Computed values

compound & symmetry & system & theory & remark & result \\
\hline
a C dangling bond (backed by three Si, a C adatom over a second-layer C) with added F near the interface of SiO2 on the polar faces of 4H-SiC (model 2) & - & 0.4 Å into the amorphous SiO2 from interface 1, the Si face, (0001), of 4H-SiC against SiO2 & HSE & one site in one model; the site was built around H, so may be tight; a lower structure may be missing; not checked against measurements & dissociation energy to interstitial F 7.2 Å inside the 4H-SiC, Fermi level at the top of the 4H-SiC valence band 2.32 eV; E$_{bind}$(F) w.r.t. F_i 7.2 Å into 4H-SiC, positive if bound, E$_F$ = E$_{midgap}$ of 4H-SiC 4.18 eV; ΔE$_b$ (positive if bound) with respect to F_i 7.2 Å deep in the 4H-SiC, E$_F$ = E$_{CBM}$(4H-SiC) 3.57 eV \\
W surface vacancy on C11b WSi$_2$(110) with Si/W termination & - & ideal cut & RPBE + transition-state theory with r2SCAN vibrations & the same calculation in r2SCAN missed its lab check on pure metals' adatoms; its lowest form is Si vacancy plus Si on W's site; may not be converged with the cell's size; this ideal face wouldn't be stable in equilibrium & log10 D$_{defect}$ (cm²/s) at 300 °C, ⊥ [$\bar{1}$10] -21.9 \\
pristine (100) face of MgO & - & ordered monolayer of the sulfonic acid C18H38O3S (R-SO3H → RSO3* + H*, R = octadecyl, H* on a surface anion) & rev-vdW-DF2 & this kind of calculation missed its lab check & surface coverage that minimizes the energy per molecule (out of 3.25, 3.79 and 4.55) 4.55 molecules/nm² \\
rutile SnO2 & P42/mnm & Rh on Sn's site, charge +1, spin 1, about D2h symmetry, nucleus: Sn with 6 O at 2.05 to 2.10 Å, 3.2 Å from the atom with the most spin, mean of 2 alike & HSE & the isotropic part lacks core polarization & ¹¹⁹Sn isotropic hyperfine parameter 52.2 MHz; A$_{dip}$(¹¹⁹Sn) (A∥ = A$_{iso}$ + 2A_dip) 0.63 MHz \\
As segregated at the Σ5 (310)[001] symmetric tilt grain boundary in bcc Mo & - & substituting for Mo 1.2 Å from the boundary plane, one solute atom per 0.78 nm² & r²SCAN & this method missed its lab check & E$_{seg}$ vs. substitutional solute in bulk Mo (E$_{seg}$ < 0: segregation favored) -1.01 eV \\
Al3Hf & I4/mmm & free-standing 0.45 nm thick (101) film, D022 structure, 5 atomic layers, both faces Al-terminated and cut 0.90 Å above the next Al layer & PBEsol + non-self-consistent spin-orbit coupling on rescaled r2SCAN geometries & - & density of states at the Fermi level 0.553 states/(eV atom) \\
gaseous Zr(C6H6NO)2(OtBu)2 (C6H6NO has SMILES [O-]Cc1ccccn1) & - & from the crystal with space group P21/c, 8 formula units per primitive cell, hypothetical packing copied from the Ti analogue & rev-vdW-DF2 & - & μ 6.76 D; mean distance between bonded zirconium and oxygen atoms 2.010 Å; mean distance between bonded zirconium and nitrogen atoms 2.426 Å \\
isolated Na adatom on O-terminated TiN(111) (a full O monolayer in place of the next N layer) & - & - & r2SCAN+rVV10 & this method missed its lab check on metal adatoms; an idealized termination & adsorption energy referenced to the isolated gas-phase atom (negative if bound) -2.993 eV \\
Ga dangling bond (backed by three N) with the Ga replaced by Si, near the interface of SiO$_2$ on the polar faces of Al$_{0.25}$Ga$_{0.75}$N & - & 0.5 Å into the Al0.25Ga0.75N from interface 1, the metal face, (0001), of Al0.25Ga0.75N against SiO2 & r²SCAN & one site in one model; a nearby site is lower; a lower state of another sort isn't counted; the same calculation in HSE06 missed its lab check & trap energy E$_T$ − E$_V$ for the +2/+1 transition, with respect to the Al$_{0.25}$Ga$_{0.75}$N valence band 1.36 eV \\
surface reaction CH$_3$NC(CH$_3$)NCH$_2$O_ads → CH$_3$NC(CH$_3$)NCH$_2$_ads + O_ads on single-crystal Cu(111) & - & - & rev-vdW-DF2 & not checked against measurements & ΔE$_{rxn}$ (species adsorbed separately) 0.73 eV \\
amorphous Ga-Zn-O with Ga:Zn = 1:2 & - & O atom (of a hydroxyl; neighbours Ga at 1.92 Å (which has 4 O), Zn at 2.01 Å (4 O), Zn at 2.28 Å (5 O); H at 1.025 Å; 1.02 Å from the defect) at interstitial H (charge +1; as a hydroxyl; nearest metals Ga at 2.2 Å, Ga at 2.4 Å, Zn at 2.5 Å, Zn at 2.7 Å and Zn at 2.9 Å) & r2SCAN with a full core hole & such values missed their lab check; a learned potential made the glass & O K-edge XANES onset shift (same atom, with defect minus without) 1.59 eV; shift of the intensity-weighted mean energy of the O K-edge absorption vs. the same atom with the defect absent 0.69 eV \\
amorphous In-Ga-O with In:Ga = 1:5 & - & Ga atom (neighbours O at 1.85, 1.85, 1.85 and 1.90 Å; nearest metal In at 2.95 Å; 2.27 Å from the defect) at an O vacancy with one H 3.9 Å away (charge 0; as H on metal; the missing O was bonded to 1 In and 2 Ga; the metals nearest to the vacant site are Ga at 1.8 Å, In at 1.8 Å, Ga at 2.3 Å, In at 3.3 Å and Ga at 3.5 Å) & r²SCAN & a learned potential made the glass; this form is never the stable one in HSE06 & l = 0 component of the spin population in the atom's PAW augmentation sphere -0.001 electrons; l = 1 projected spin population in the atom's PAW augmentation sphere -0.001 electrons; d contribution to the atomic spin moment inside the PAW sphere 0.003 electrons \\
pristine AlN(11$\bar{2}$0) & - & neutral S atom on N's site, 1.07 nm² cell & r2SCAN+rVV10 & its k-points omit Γ, so the gap may be too wide; the reference has a trapped carrier, so it depends on that one's depth & calculated gap of the thin slab with its surface states (with S in the fifth atomic layer) 0.74 eV \\
a-InGaZnO$_4$ terminated by OH at an areal density of 6.9 nm⁻² & - & band of the antisymmetric Zn-O stretch of O bonded to Hf and two Zn (one mode per cell) at the reacting site before the step O-HfCl3* + H2O → O-HfCl2(OH)* + HCl (earlier: HfCl4 binds at O-H and loses Cl as HCl), 1.2 nm² cell & GGA-PBEsol & not checked against measurements; one small patch, and a learned potential made the glass; other bonds also changed, which the equation doesn't show & IR band intensity per simulation cell (electric field along the surface normal) 3.9 km/mol \\
12-cation-layer unsupported (110) slab of anatase TiO$_2$ (space group I41/amd) & - & with 1 HF taken up on each face per 25 Å² cell & r2SCAN+rVV10 & not checked against measurements & E$_{surf}$ (mean of both faces, relative to the crystal and free HF at 0 K) 0.21 J/m^2; [E(slab + n HF) − E(bare slab) − n E(HF)]/n -2.077 eV \\
zircon (ZrSiO$_4$) & - & P$_\text{Si}$-P$_\text{Si}$, charge 0 & r²SCAN & such values missed their lab check & initial-state chemical shift of the O 1s binding energy with respect to the defect-free host, averaged over 2 atoms located 1.5 Å from the center of the defect 0.48 eV; O 1s XPS binding energy shift from the pristine host (initial-state approximation, one atom 2.0 Å away from the defect center) -1.47 eV; O 1s XPS binding energy shift from the pristine host (initial-state approximation, one atom 2.3 Å away from the defect center) 0.97 eV; O 1s XPS binding energy shift from the pristine host (initial-state approximation, one atom 2.6 Å away from the defect center) 0.62 eV; initial-state chemical shift of the O 1s binding energy with respect to the defect-free host, averaged over 2 atoms located 2.8 Å from the center of the defect 0.79 eV; O 1s XPS binding energy shift from the pristine host (initial-state approximation, one atom 3.6 Å away from the defect center) -0.01 eV \\
reactant complex of the gas-phase ligand exchange ScCp2Cl + Al(CH3)3 → Sc(CH3)CpCl + Al(CH3)2Cp & - & singlet & ωB97X-D3(BJ) & - & Al-C bond distance (bond that forms during the reaction) 3.73 Å; Mayer bond index of the Al-C bond that the reaction creates 0.00 \\
amorphous Ga-Zn-O with Ga:Zn = 1:5 & - & Zn atom (bonded to 4 O; 3.79 Å from the defect) at an O vacancy holding one H (charge -1; as H on metal; the missing O was bonded to 4 Zn; nearest metals Zn at 1.9 Å, Zn at 2.0 Å, Zn at 2.1 Å, Zn at 2.2 Å and Zn at 3.4 Å) & r²SCAN & such values missed their lab check; a learned potential made the glass; it may ionize in a larger cell; metals trap two of the electrons, and in HSE06 such forms are almost never as stable as charge +1 & ⁶⁷Zn NMR quadrupolar coupling parameter C_Q -10.8 MHz; asymmetry parameter η of the electric field gradient tensor 0.78 \\
hydroxyl-terminated wurtzite ZnO(0001) with bridging OH at a surface density of 5.6 nm⁻² & - & C atom (in C4H10AlO; bonded to H, O and 2 C) of the adsorbed product of the step O-H* + AlMe2(OiPr) → O-AlMe(OiPr)* + CH4, coverage 0.92 per nm² & PBEsol ΔSCF on r2SCAN+rVV10 geometries & not checked against measurements; the slab has an unscreened polarization field; the product may have lower forms & C 1s core-level shift (CLS) referenced to the C atom with H, O and 2 C neighbors in gas-phase Al(CH3)2(OiPr) -2.11 eV \\
Br-terminated Ge(100)-(2×1) (one Br per dimer atom) & - & etch step (*Ge)2GeBr2 → the surface without it + GeBr2(g) (GeBr2 leaving; once the site has reacted with 1 Br2), 1.28 nm² cell & transition-state theory on r2SCAN+rVV10 & this method missed its lab check on barriers; a lower path may exist; includes the strain of a crowded layer; one ligand starts as a bridge to another atom; other bonds change too & log10 of the barrier-crossing rate constant in s⁻¹ at 25 °C 1.7; log10 of the barrier-crossing rate constant in s⁻¹ at 250 °C 6.5; log10 of the barrier-crossing rate constant in s⁻¹ at 600 °C 9.1 \\
gas-phase reaction La(Me-amd)3 + H2O → La(OH)(Me-amd)2 + HMe-amd & - & Me-amd: N,N'-dimethylacetamidinato & PBE0-D3(BJ) & not checked against measurements; the saddle lies below the separated products; the reactants first form a complex; the barrier from the reactants' complex may be much higher & Eyring activation entropy of one step at 298 K and 1 bar, with separated reactants as reference -173 J/(mol K) \\
the gas-phase dissociative ionization e⁻ + Hf(OMe)3(OSiMe3) → Hf(OMe)2(OSiMe3) + OCH3⁺ (rearranged) + 2 e⁻ & - & - & B2GP-PLYP-D3(BJ)//ωB97X-D3(BJ) & not checked against measurements & 0 K thermochemical limit for the reaction 12.39 eV \\
0.25 ML O(fcc)/Ir(111)-(2×2) & - & surface O atom (bonded to Ir, and to Si of the adsorbate; 0.8 Å above the adsorbate-free surface's top heavy atom) beside reacted SiBr4 (split into Br2Si (on Ir and O) and 2 × Br (on Ir)), coverage 0.98 per nm² & PBEsol ΔSCF on r2SCAN+rVV10 geometries & its lab check passed, but had no case like this; other products may be lower & E$_B$(O 1s) (E$_F$ = 0, calibrated to one experimental line) 529.42 eV \\
interstitial H near the Si$_3$N$_4$/GaN interfaces on both polar faces & - & 2.7 Å into the amorphous Si3N4 from interface 1, the Ga face, (0001), of GaN against Si3N4, bonded to 1 N at charge +2, bonded to 1 Si at charge -1 & TASK & one site in one model; a metastable level in HSE06; the H stays a proton, with its electrons on the stack's own atoms; its depth differs with its charge; the same calculation in HSE06 missed its lab check & trap energy E$_T$ − E$_V$ for the 0/-1 transition, with respect to the GaN valence band 2.02 eV \\